Li4Mg2PbSn (space group No. 166), +3% strain applied along the [0001] axis; DFT-PBE; atomic volume: 19.7 Å³/atom
Mn4HgPb (space group No. 187); MACE-MPA-0 (machine-learned potential) (remark: not the ground state); bulk modulus K: 70 GPa